Simulation summary

| Crystal | Symmetry | Method | Result |
|---|---|---|---|
| triclinic HgVO₃ | P1̄ | r2SCAN + SOC | SOC-corrected r2SCAN band gap 2.07 eV |
| tetragonal Na₂USiO₆ | P4₂/m | r2SCAN shifted to the HSE06 gap | direct absorption onset at α = 1 μm⁻¹ 4.26 eV; calculated absorption edge offset above E_g 0.08 eV; direct absorption onset at α = 10 μm⁻¹ 5.01 eV; direct optical absorption coefficient α at λ = 589 nm 0.00 per μm; ideal solar cell efficiency for a 0.5 μm thick absorber with direct absorption only 0.0 % |
| monoclinic KRh₄S₈ | C2/m | r²SCAN | formation energy per atom -0.7 eV/atom |
| monoclinic BaY₂Ge₃O₁₀ | P2₁/m | r2SCAN + SOC | SOC-corrected r2SCAN band gap 4.40 eV |